Simulation summary

Within transition-state theory on optB88-vdW//r2SCAN+rVV10, diethyl sulfide adsorbed on SiOCH, modeled as methylated amorphous SiO2 with 2.8 Si-CH3 and 1.4 OH per nm² (in-plane cell area 1.45 nm²) (remark: not checked against measurements; one patch of a glass that a learned potential made; the slab may have a lower form) is found to have an Arrhenius activation energy for molecular desorption (250 °C) of 0.83 eV, a common logarithm of k_des in s⁻¹ for the molecularly adsorbed species leaving intact at 150 °C of 6.6, a common logarithm of k_des in s⁻¹ for the molecularly adsorbed species leaving intact at 250 °C of 8.5, a common logarithm of k_des in s⁻¹ for the molecularly adsorbed species leaving intact at 350 °C of 9.8 and a common logarithm of k_des in s⁻¹ for the molecularly adsorbed species leaving intact at 450 °C of 10.7.

MoCl5 adsorbed on a full inhibitor layer of trimethylamine (bound by NMe3 → C3H8N* + ½ H2; 3.4 per nm²), less one molecule per cell, on clean tungsten (110) surface (in-plane cell area 1.48 nm²) was studied in transition-state theory on rev-vdW-DF2//r2SCAN+rVV10 (remark: not checked against measurements; with estimated vibrations), where its Arrhenius activation energy for molecular desorption (400 °C) equals 3.99 eV, its common logarithm of k_des in s⁻¹ for the molecularly adsorbed species leaving intact at 250 °C equals -19.8, its common logarithm of k_des in s⁻¹ for the molecularly adsorbed species leaving intact at 400 °C equals -11.2 and its common logarithm of k_des in s⁻¹ for the molecularly adsorbed species leaving intact at 550 °C equals -5.8.

RuO4 adsorbed on Si(100)-2×1:H, with a single H on every dimer atom (in-plane cell area 1.18 nm²) was studied in transition-state theory on r2SCAN+rVV10 (remark: not checked against measurements; a lower, reacted state exists; an electron probably moves on adsorption), where its Arrhenius activation energy for molecular desorption (250 °C) equals 0.25 eV, its log10 of the frequency factor for molecular desorption in s⁻¹ at 250 °C equals 15.1, its common logarithm of k_des in s⁻¹ for the molecularly adsorbed species leaving intact at 150 °C equals 12.2 and its common logarithm of k_des in s⁻¹ for the molecularly adsorbed species leaving intact at 250 °C equals 12.8.

Dimethylbis(methylcyclopentadienyl)hafnium adsorbed on a full inhibitor layer of butanethiol (bound by BuSH + OH* → C4H9S* + H2O; 3.3 per nm²) on non-crystalline HfO2 with 6.7 surface OH groups per square nanometer (in-plane cell area 1.19 nm²) was studied in transition-state theory on rev-vdW-DF2//r2SCAN+rVV10 (remark: not checked against measurements; one patch of a glass that a learned potential made; with estimated vibrations), where its Arrhenius activation energy for molecular desorption (250 °C) equals 0.61 eV, its common logarithm of k_des in s⁻¹ for the molecularly adsorbed species leaving intact at 150 °C equals 11.0 and its common logarithm of k_des in s⁻¹ for the molecularly adsorbed species leaving intact at 250 °C equals 12.4.

Within transition-state theory on HSE06-D3(BJ)//r2SCAN+rVV10, (ethylcyclopentadienyl)(pyrrolyl)ruthenium adsorbed on beta-Si3N4 (0001) with 6.0 OH and 6.0 NH groups per nm² (in-plane cell area 1.50 nm²) (remark: not checked against measurements; the slab has a lower form) is found to have an Arrhenius activation energy for molecular desorption (250 °C) of 1.01 eV, a common logarithm of k_des in s⁻¹ for the molecularly adsorbed species leaving intact at 150 °C of 6.2, a common logarithm of k_des in s⁻¹ for the molecularly adsorbed species leaving intact at 250 °C of 8.5, a common logarithm of k_des in s⁻¹ for the molecularly adsorbed species leaving intact at 350 °C of 10.1 and a common logarithm of k_des in s⁻¹ for the molecularly adsorbed species leaving intact at 450 °C of 11.2.

MoO2Cl2 adsorbed on a full inhibitor layer of ethanol (bound by EtOH + OH* → C2H5O* + H2O; 5.4 per nm²), less one molecule per cell, on non-crystalline Al2O3 with 7.2 surface OH groups per square nanometer (in-plane cell area 1.11 nm²) was studied in transition-state theory on HSE06-D3(BJ)//r2SCAN+rVV10 (remark: not checked against measurements; one patch of a glass that a learned potential made; the slab has a lower form; with estimated vibrations), where its Arrhenius activation energy for molecular desorption (400 °C) equals 0.93 eV, its common logarithm of k_des in s⁻¹ for the molecularly adsorbed species leaving intact at 250 °C equals 9.3, its common logarithm of k_des in s⁻¹ for the molecularly adsorbed species leaving intact at 400 °C equals 11.4 and its common logarithm of k_des in s⁻¹ for the molecularly adsorbed species leaving intact at 550 °C equals 12.6.

(1-ethyl-1,4-cyclohexadiene)(ethylbenzene)ruthenium adsorbed on a full inhibitor layer of aniline (bound by aniline → C6H6N* + ½ H2; 4.5 per nm²), less one molecule per cell, on bare (100) face of TiN (in-plane cell area 1.78 nm²) was studied in transition-state theory on rev-vdW-DF2//r2SCAN+rVV10 (remark: not checked against measurements; its electronic state is in doubt; with estimated vibrations), where its Arrhenius activation energy for molecular desorption (250 °C) equals 0.65 eV, its common logarithm of k_des in s⁻¹ for the molecularly adsorbed species leaving intact at 150 °C equals 11.4 and its common logarithm of k_des in s⁻¹ for the molecularly adsorbed species leaving intact at 250 °C equals 12.9.

RuO4 adsorbed on a full inhibitor layer of (dimethylamino)trimethylsilane (bound by SiMe3(NMe2) → SiC5H14N* + ½ H2; 1.9 per nm²), less one molecule per cell, on bare Ru(0001) (1.57 nm² cell) was studied in transition-state theory on r2SCAN+rVV10 (remark: not checked against measurements; with estimated vibrations), where its Arrhenius activation energy for molecular desorption (250 °C) equals 4.30 eV, its log10 of the frequency factor for molecular desorption in s⁻¹ at 250 °C equals 17.7, its common logarithm of k_des in s⁻¹ for the molecularly adsorbed species leaving intact at 150 °C equals -33.6, its common logarithm of k_des in s⁻¹ for the molecularly adsorbed species leaving intact at 250 °C equals -23.7 and its common logarithm of k_des in s⁻¹ for the molecularly adsorbed species leaving intact at 350 °C equals -17.1.

Within transition-state theory on r2SCAN+rVV10, bis(cyclopentadienyl)ruthenium adsorbed on a full inhibitor layer of butylphosphonic acid (bound by BuPO3H2 → PC4H10O3* + ½ H2; 5.4 per nm²), less one molecule per cell, on clean copper (111) surface (in-plane cell area 1.48 nm²) (remark: not checked against measurements; the reference layer relaxed to a lower form; with estimated vibrations) is found to have an Arrhenius activation energy for molecular desorption (250 °C) of 0.39 eV, a log10 of the frequency factor for molecular desorption in s⁻¹ at 250 °C of 16.3, a common logarithm of k_des in s⁻¹ for the molecularly adsorbed species leaving intact at 150 °C of 11.6 and a common logarithm of k_des in s⁻¹ for the molecularly adsorbed species leaving intact at 250 °C of 12.5.

Methoxo(methyl)bis(methylcyclopentadienyl)hafnium adsorbed on AlN(0001), with NH2 on three in four of the top Al atoms and NH3 on the rest (1.00 nm² cell) was studied in transition-state theory on ωB97M-V//r2SCAN+rVV10 (remark: not checked against measurements; the polar slab has an unscreened field), where its Arrhenius activation energy for molecular desorption (250 °C) equals 0.83 eV, its common logarithm of k_des in s⁻¹ for the molecularly adsorbed species leaving intact at 150 °C equals 8.2, its common logarithm of k_des in s⁻¹ for the molecularly adsorbed species leaving intact at 250 °C equals 10.1, its common logarithm of k_des in s⁻¹ for the molecularly adsorbed species leaving intact at 350 °C equals 11.4 and its common logarithm of k_des in s⁻¹ for the molecularly adsorbed species leaving intact at 450 °C equals 12.3.

Tricarbonyl(cycloheptatriene)molybdenum adsorbed on clean platinum (111) surface (in-plane cell area 1.07 nm²) was studied in transition-state theory on rev-vdW-DF2//r2SCAN+rVV10 (remark: this method missed its lab check on desorption; a lower, reacted state exists; crowded by its periodic images; its electronic state is in doubt; the adsorbed molecule has a nearly broken bond), where its Arrhenius activation energy for molecular desorption (250 °C) equals 3.55 eV, its common logarithm of k_des in s⁻¹ for the molecularly adsorbed species leaving intact at 150 °C equals -20.8, its common logarithm of k_des in s⁻¹ for the molecularly adsorbed species leaving intact at 250 °C equals -12.7, its common logarithm of k_des in s⁻¹ for the molecularly adsorbed species leaving intact at 350 °C equals -7.2 and its common logarithm of k_des in s⁻¹ for the molecularly adsorbed species leaving intact at 450 °C equals -3.3.

Within transition-state theory on r2SCAN+rVV10, Mo(CO)6 adsorbed on a full inhibitor layer of 1,3-dimethylimidazol-2-ylidene (bound by IMe → C5H7N2* + ½ H2; 2.6 per nm²) on clean molybdenum (110) surface (in-plane cell area 1.54 nm²) (remark: not checked against measurements; the adsorbed precursor has a lower state, perhaps behind a barrier; with estimated vibrations) is found to have an Arrhenius activation energy for molecular desorption (250 °C) of 0.47 eV, a log10 of the frequency factor for molecular desorption in s⁻¹ at 250 °C of 16.4, a common logarithm of k_des in s⁻¹ for the molecularly adsorbed species leaving intact at 150 °C of 10.8, a common logarithm of k_des in s⁻¹ for the molecularly adsorbed species leaving intact at 250 °C of 11.9 and a common logarithm of k_des in s⁻¹ for the molecularly adsorbed species leaving intact at 350 °C of 12.6.